With DD-RSH-CAM, we obtain for TiSi₃C₄ (space group #156) a calculated bandgap energy of 1.7 eV. With HSE06, we obtain for ordered Ge₀.₇₅Si₀.₂₅ (space group #115) a calculated bandgap energy of 0.9 eV.